Compound & Symmetry & Method & Formation energy of a surface O vacancy [eV] \\
\hline
Ca1 O4 V2 & P2$_1$/c, monoclinic & r2SCAN+U & 4.90 \\